1. HfTiMoZn [F-43m]: DFT (PBEsol) (remark: without LO-TO splitting) highest optical phonon frequency at Γ 218 cm-1
2. TiTaRe₂Mo₄ [R-3m]: DFT (PBEsol) formation energy per atom -0.18 eV atom⁻¹